Computed values

Calculations on the initial uptake of Mo(CO)6 after the inhibitor butylamine (100 Pa; a layer with a one-molecule gap in each cell wherever it stays) on bare Mo(110) versus amorphous SiO2 with 4.1 OH per nm² (precursor at 10 Pa) with transition-state theory on r2SCAN+rVV10 (no better than guessing on published processes) (remark: this method missed its lab check on sticking probabilities; first steps on ideal surfaces, not a film's selectivity; one patch of a glass that a learned potential made; the slab has a lower form; this approach missed its lab check on selectivity) yield a decadic logarithm of the uptake rate ratio r(Mo(110))/r(SiO₂) at 150 °C of -9.0.